* clean Ru(0001), Si atom (in ClSi; bonded to Cl, and to 3 Ru of the surface) of reacted SiH3Cl (split into ClSi (on Ru) and 3 × H (on Ru)), adsorbed at a surface density of 0.99 × 10¹⁴ per cm²: PBEsol ΔSCF on r²SCAN+rVV10 geometries (remark: not checked against measurements; other products may be lower) Si 2p3/2 core-level shift (CLS) referenced to Si coordinated by 3 H and Cl in gas-phase SiH₃Cl, aligned to the vacuum level by adding the adsorbate-free surface's work function -2.95 eV
* hydrogen-passivated Si(100)-2×1 surface with a single H on every dimer atom, Si atom (bonded to 3 H) of intact adsorbed SiH2, adsorbed at a surface density of 0.85 × 10¹⁴ per cm²: HSE06 ΔSCF on r²SCAN+rVV10 geometries (remark: not checked against measurements; at best metastable, as a reacted form is lower) Si 2p3/2 core-level shift with respect to Si bound to 2 H atoms in gaseous SiH₂ -4.06 eV
* amorphous Al2O3 with 7.2 OH per nm², Si atom (in SiH2; bonded to 2 H, and to O and Al of the surface) of reacted SiH2 (turned into H3OSi (with OH from the slab, on Al)), coverage 0.90 per nm²: PBEsol ΔSCF on r²SCAN+rVV10 geometries (remark: not checked against measurements; one small patch, and a learned potential made the glass; the surface is metastable, as it has a lower form; other products may be lower) Si 2p3/2 core-level shift with respect to Si bound to 2 H atoms in gaseous SiH₂ -3.00 eV
* (101) surface of α-cristobalite SiO₂ with a single-silanol density of 4.9 nm⁻², Si atom (in Cl4HOSi2; bonded to 3 Cl and Si) of the adsorbed product of the step O-Si(SiCl3)Cl2* + H2O → O-Si(SiCl3)Cl(OH)* + HCl (earlier: Si2Cl6 binds at O-H and loses Cl as HCl; SiCl3 = trichlorosilyl), adsorbed at a surface density of 0.61 × 10¹⁴ per cm²: PBEsol ΔSCF on r²SCAN+rVV10 geometries (remark: not checked against measurements; the product may have lower forms) Si 2p3/2 core-electron binding energy shift (ΔCEBE) relative to Si bound to 3 Cl and Si in an isolated Si₂Cl₆ molecule -0.45 eV
* clean monoclinic HfO₂(1̄11) slab, Si atom (bonded to N and 3 C) of intact adsorbed SiMe3(NMe2), adsorbed at a surface density of 0.76 × 10¹⁴ per cm²: r²SCAN ΔSCF on r²SCAN+rVV10 geometries (remark: not checked against measurements) chemical shift of the silicon 2p3/2 binding energy relative to Si with one N and 3 C neighbours in N,N-dimethyltrimethylsilylamine vapour 0.38 eV, initial-state part of the Si 2p3/2 shift (relative to Si bonded to N and 3 C in gaseous SiMe3(NMe2)) 1.41 eV, final-state (screening) part of the Si 2p3/2 shift (relative to Si bonded to N and 3 C in gaseous SiMe3(NMe2)) -1.03 eV